DFT results

Compound, Case, Functional, Remark, Result
O vacancy with added OH near the interface of SiO2 on Si(001) (model 2), "z = 0.8 Å into Si, with z = 0 at interface 1", TASK, one site in one model; a lower structure may be missing; the same calculation in HSE06 missed its lab check, (+1/-1) charge transition level above the Si VBM 0.74 eV
Si vacancy near the interface of a HfO₂/SiO₂ stack on Si(110), "2.7 Å into the Si from interface 4, the lower (110) face of Si against SiO2, at a site bonded to 4 Si", DFT (r2SCAN), one site in one model; one charge is only metastable; the same calculation in HSE06 missed its lab check, (-1/-2) charge transition level above the Si VBM 0.87 eV
near-interface V_Si decorated with H at the Si₄O₅N₂–Si(001) interface, "z = 3.4 Å into Si, with z = 0 at interface 1", HISS, one site in one model; one charge is only metastable; the same calculation in HSE06 missed its lab check, (-1/-2) charge transition level above the Si VBM 1.60 eV